Computed values

Formula; Space group; System; Functional; Remark; Result
bare W(110); -; "reaction Si(nPr)(OMe)3 → C6H15O3Si* + H* (by C-H scission; Si(nPr)(OMe)3 = trimethoxy(propyl)silane), 1.13 nm² cell"; optB88-vdW//r²SCAN+rVV10; "not checked against measurements; other bonds change too"; reaction energy (from the separated reactants to the adsorbed products, with the surface annealed) -2.77 eV
cubic SrTiO3; Pm-3m; copper substituting for strontium (CuSr); HSE06; -; "distance from the Cu atom to its nearest neighbour, O (charge +1) 1.82 Å; displacement of the Cu atom from the lattice site (charge +1) 1.49 Å; distance from the Cu atom to its nearest neighbour, O (charge 0) 1.95 Å; displacement of the Cu atom from the lattice site (charge 0) 1.34 Å; distance from the Cu atom to its nearest neighbour, O (charge -1) 2.12 Å; displacement of the Cu atom from the lattice site (charge -1) 0.79 Å"
β-Si3N4(0001) surface with OH and NH densities of 6.0 and 6.0 nm⁻², respectively; -; dimethylbis(methylcyclopentadienyl)hafnium adsorbed, 1.50 nm² supercell; r²SCAN+rVV10; the slab has a lower form; "change in the cell's dipole moment on adsorption (positive if its positive end points outward) 0.50 e Å; zero-point correction to the adsorption energy 0.03 eV; harmonic entropy of adsorption (250 °C, 1 bar) -193 J/(mol K)"
diamond cubic Si; -; substitutional palladium atom (PdSi), charge q = 0, n_def = 1×10²⁰ cm⁻³; r²SCAN + T-matrix and Boltzmann transport; "this method missed its lab check; rough, as its electronic state depends on the k-points; rough, as an atom is too loosely held to be harmonic"; "lattice thermal conductivity at 300 K (with only the defect's mass change) 81.6 W/(m K); lattice thermal conductivity at 300 K (with only the defect's force-constant change) 39.3 W/(m K)"
gas-phase dissociative ionization e⁻ + Mo(PhEt)(CO)3 → Mo(PhEt)(CO)2 + CO⁺ + 2 e⁻; -; PhEt: ethylbenzene; ωB97M-V//ωB97X-D3(BJ); not checked against measurements; thermochemical threshold energy at 0 K 16.29 eV
pristine TiN(100); -; "C atom (bonded to H and 2 C; one of 3 alike) of intact adsorbed Pt(MeCp)Me3, areal coverage of 0.86 per square nanometer"; PBEsol ΔSCF on r²SCAN+rVV10 geometries; "its lab check passed, but had no case like this; partly dissociated, with a bond stretched by over 18%"; core-level C 1s binding energy (from the Fermi level, calibrated to one measured line) 284.47 eV
conversion of HF and Si(OH)2(NH2)2 to NH3 and SiF(OH)2(NH2) in an aqueous medium; -; non-ionized species at 1 mol·L⁻¹ in pure water, solvent not modeled explicitly; PBE0-D3(BJ)/SMD//B3LYP-D4; "checked against only a few measurements; the continuum hydrates HF too weakly"; Gibbs energy of reaction at 25 °C -82.2 kJ/mol
bare NiAl(110); -; P atom (bonded to 3 H, and to Ni of the surface) of intact adsorbed PH3, coverage 1.08 per nm²; PBEsol ΔSCF on r²SCAN+rVV10 geometries; its lab check passed, but had no case like this; core-level P 2p3/2 binding energy (from the Fermi level, calibrated to one measured line) 130.86 eV
perovskite LaPdO3; -; r2SCAN-relaxed structure, c < a < b; PBEsol + Boltzmann transport with a constant mean free path; not checked against measurements; "transverse orbital magnetoresistance Δρ/ρ (averaged over three axes, with field times mean free path at 100 T nm) 1.6 %; transverse orbital magnetoresistance Δρ/ρ (averaged over three axes, with field times mean free path at 1000 T nm) 38 %; longitudinal orbital magnetoresistance Δρ/ρ (averaged over three axes, with field times mean free path at 100 T nm) 1.2 %; longitudinal orbital magnetoresistance Δρ/ρ (averaged over three axes, with field times mean free path at 1000 T nm) 19 %"
ZrO2, polar orthorhombic Pca21 structure, O sublattice 1.56% vacant with no charge compensation; -; Zr32O63 cell, single-domain (111) film at +2% equibiaxial strain, index 1 for the long axis and 3 for the direction of polarization with respect to fluorite; r²SCAN+rVV10; not checked against measurements; "elastic constant C44 81 GPa; elastic constant C55 70 GPa; elastic constant C66 108 GPa"
CoAl; Pm-3m; slip along [001] on the (110) plane, ε∥ = +2% (biaxial, in-plane, tension positive); RPBE on r²SCAN geometries; not checked against measurements; unstable stacking fault energy (relaxed only along the normal) 1729 mJ/m²
Hf0.5Zr0.5O2 (polar orthorhombic Pca2₁) doped with Ca on 3.12% of the cation sublattice and charge-balanced by vacancies on 1.56% of O sites; -; film orientation (111), biaxial strain 0%, one Zr16Hf15CaO63 SQS, switching path: uniform, polar ↔ spacer layer swap; r2SCAN; not checked against measurements; "switching barrier 54.0 meV per formula unit; energy of the reversed state relative to the start, with the dopants left in place 16.4 meV per formula unit; spontaneous polarization (half the charge switched along c) 47.6 μC/cm²"
regular Si-Si bond with added NH near the interface of nitrided SiO2 on Si(001); -; 1.2 Å from interface 1 on the Si side; HISS; "one site in one model; one charge is only metastable; a lower structure may be missing; the same calculation in HSE06 missed its lab check"; "transition level above valence band of Si (0/-1) 4.10 eV; transition level above valence band of Si (0/-2) 2.71 eV"
atomic C on CO-precovered Ru(10-15) (8.9 CO/nm²); -; surface cell area 1.35 nm²; optB88-vdW//rev-vdW-DF2; "the same calculation in rev-vdW-DF2 missed its lab check on clean surfaces; the search may have missed a lower arrangement of the layer"; "formation energy (against CH4(g) and H2(g)) 1.21 eV; change in adsorption energy from the clean surface (positive if weaker) 0.06 eV"
oxygen vacancy in amorphous indium–zinc oxide (In:Zn atomic ratio 1:5); -; site-averaged; HSE06; "a learned potential made the glass; probably too shallow; leaves out levels buried in the valence band, so may be too shallow; some of its traps are shallow in r2SCAN, and may ionise in a larger cell"; filled Kohn-Sham defect level relative to the conduction band minimum (charge 0) -0.91 eV
zinc-blende GeSi; -; tungsten in an interstitial position (W_i); DD-RSH-CAM; -; "distance from the W atom to its nearest neighbour, Si (charge +1) 2.40 Å; distance from the W atom to its nearest neighbour, Si (charge 0) 2.41 Å"
NbF5(ads) → NbF4(ads) + F(ads) on Si-terminated NbSi2(10-12); -; -; optB88-vdW//rev-vdW-DF2; this method puts whole depositions too far uphill; reaction energy (each species adsorbed separately) -0.71 eV
alpha-quartz SiO2; P3221; F on O's site next to P on Si's site, charge -1, spin 1/2, about C1 symmetry, nucleus: O with 2 Si at 1.60 to 1.67 Å, 3.69 Å from the atom with the most spin; DD-PBE0 on HSE06 geometries; this charge is never the stable one; "isotropic ¹⁷O hyperfine coupling a -22.5 MHz; axial ¹⁷O hyperfine coupling b (A∥ = a + 2b) -5.02 MHz; quadrupole coupling eQVzz/h of ¹⁷O -4.92 MHz; net spin on the atom (in its Voronoi cell) 0.033 electrons"
amorphous phase of In-Ga-Zn-O with 10:1:1 cation stoichiometry; -; "In atom (bonded to 6 O; 3.79 Å from the defect) at an O vacancy holding one H (charge -1; as H on metal; the missing O was bonded to 3 In; nearest metals In at 2.1 Å, In at 2.2 Å, In at 2.3 Å, In at 2.6 Å and In at 3.6 Å)"; r2SCAN; "not checked against measurements; a learned potential made the glass; it may ionize in a larger cell; metals trap two of the electrons, and in HSE06 such forms are almost never as stable as charge +1; without the cell's charged background, about 0.2 eV higher per unit of positive charge; with the core hole its sign may differ"; "initial-state In 1s binding-energy shift (relative to its element's mean in the defect-free film) 0.26 eV; initial-state In 1s binding-energy shift (relative to the same atom without the defect) -0.21 eV"
amorphous In-Ga-Zn oxide (In:Ga:Zn = 4:2:3); -; "O atom (bonded to 3 In; 2.87 Å from the defect) at interstitial H (charge -1; as H on metal; nearest metals In at 1.7 Å, In at 2.4 Å, In at 3.1 Å, Zn at 3.3 Å and Zn at 3.6 Å)"; LAK on r²SCAN geometries; "such values missed their lab check; a learned potential made the glass; usually not the lowest form at this charge"; quadrupole coupling C_Q of ¹⁷O 4.77 MHz
the aqueous cleavage of the Si-O bond of Si(OH)2-O in the ring Si(OH)2O(Si(OH)2O)2 (a cluster model of strained SiO2) by HF; -; 3 further explicit waters, etchant at 1 mol/L, associative path; ωB97M-V/SMD//B3LYP-D4; this method missed its lab check; "electronic energy of the reactant complex relative to the separated reactants -56.9 kJ/mol; electronic energy of the first transition state relative to the separated reactants (Si-F forms and H transfer) -32.9 kJ/mol; electronic energy of the intermediate relative to the separated reactants (adduct) -44.1 kJ/mol; electronic energy of the second transition state relative to the separated reactants (Si-O breaks and H transfer) -34.6 kJ/mol; electronic energy of the product complex relative to the separated reactants -72.1 kJ/mol"
adsorbate-free Cu(111); -; one impact of a neutral 25 eV O atom, at normal incidence, aiming point 0.1 Å from the highest Cu atom, line of incidence 0.10 Å from surface Cu and 1.36 Å from Cu at a depth of 2.1 Å, substrate at 0 K, depths relative to the highest substrate atom, positive into the substrate; r²SCAN molecular dynamics; one trajectory, not a mean; "distance from the projectile to its nearest atom (at 0.5 fs) 2.91 Å; distance from the projectile to its nearest atom (at 4.1 fs) 2.28 Å; distance from the projectile to its nearest atom (at 7.6 fs) 1.65 Å; distance from the projectile to its nearest atom (at 12.2 fs) 1.05 Å; distance from the projectile to its nearest atom (at 13.5 fs) 1.15 Å; distance from the projectile to its nearest atom (at 19.1 fs) 2.15 Å"
the aqueous half-reaction [CuBr(H2O)4]⁺ + e⁻ ⇌ [CuBr(H2O)3] + H2O; -; -; ωB97M-V/C-PCM//B3LYP-D4 with no outer waters and a literature proton hydration energy; the same calculation in ωB97M-V/SMD missed its lab check; standard reduction potential vs SHE 1.00 V
the reaction Mo(C2H5)I3* + H* → MoI3* + C2H6* on Mo(110); -; -; harmonic transition-state theory on RPBE//rev-vdW-DF2; further bonds break past the saddle; "log10 of the forward rate constant in s⁻¹ (200 °C, per site at unit coverages) 4.7; log10 of the forward rate constant in s⁻¹ (300 °C, per site at unit coverages) 6.1; log10 of the forward rate constant in s⁻¹ (400 °C, per site at unit coverages) 7.2"
polar orthorhombic (Pca21) Hf0.5Zr0.5O2 with Ce on 6.25% of the cation sites; -; (111) film, εxx = εyy = +2%, single SQS cell (Hf15Zr15Ce2O64); LDA; not checked against measurements; "lattice constant a 5.256 Å; lattice constant b 5.071 Å; lattice constant c 5.077 Å"
amorphous TiO2 with 4.1 OH/nm²; -; "MoO2Cl2 adsorbed on a full inhibitor layer of butanethiol (bound by BuSH + OH* → C4H9S* + H2O; 2.7 per nm²), 1.46 nm² supercell"; transition-state theory on optB88-vdW//r²SCAN+rVV10; "not checked against measurements; one patch of a glass that a learned potential made; with estimated vibrations"; "Arrhenius activation energy of molecular desorption (400 °C) 1.30 eV; log10 of the rate constant of molecular desorption in s⁻¹ (250 °C) 5.3; log10 of the rate constant of molecular desorption in s⁻¹ (400 °C) 8.1; log10 of the rate constant of molecular desorption in s⁻¹ (550 °C) 9.9"
gaseous RuCp(SiH3)(CO)⁺; -; doublet, cation of: carbonyl(cyclopentadienyl)(silyl)ruthenium; ωB97X-D3(BJ); -; "Hirshfeld spin population on the silyl ligand 0.06; Hirshfeld spin population on the carbonyl ligand 0.07"
HfSiO4; I41/amd; missing hafnium atom (VHf), spin magnetic moments of 1 and 0 μB in charge states -3 and -4, respectively; HISS; "one charge is never the lowest (negative U); such values missed their lab check"; emission width at 0 K (electron capture at charge -3) 0.67 eV
amorphous HfO2 with 6.7 OH/nm²; -; reaction O-H* + Ru(dmbd)(CO)3 → O-Ru(CO)3(dmbd·H)* (Ru(dmbd)(CO)3 = tricarbonyl(2,3-dimethylbutadiene)ruthenium), 1.19 nm² supercell; ωB97M-V//r²SCAN+rVV10; "r2SCAN+rVV10 missed its lab check on barriers; a lower path may exist; one patch of a glass that a learned potential made"; "activation barrier (from the adsorbed state) 1.99 eV; transition-state energy (relative to the separated reactants) 0.81 eV"
AlN constrained to the flat-layered hexagonal structure with In (8.33% of total cations) progressively filling consecutive cation layers stacked along [0001]; -; unstrained Al44In4N48 supercell; r2SCAN; the same calculation in HSE06 missed its lab check; computed band gap (counting any defect levels) 3.30 eV
RhCl(PF3)(a) → RhCl(a) + PF3(a) on iodine-precovered rhodium (111) at 4.0 I nm⁻²; -; surface cell area 1.01 nm²; rev-vdW-DF2; "this method missed its lab check on clean surfaces' barriers; the barrier may be too high, as the path starts above the reactants' lowest state"; "activation barrier from the adsorbed reactant 1.11 eV; reverse activation barrier from the separately adsorbed products 1.28 eV; energy of the transition state less that on the clean surface, both relative to the gas 0.95 eV"
interstitial Cl in amorphous In-Ga-Zn-O with an In:Ga:Zn atomic ratio of 2:2:1; -; at a site where it rests at charge -1 as a chloride ion, with Cl bonded to In at 2.42 Å, In at 2.58 Å, Zn at 2.62 Å, In at 2.64 Å, Fermi level at the conduction band minimum, against ½Cl2; r2SCAN; "a learned potential made the glass; not checked against measurements; one site in one model"; formation energy (charge -1) 0.29 eV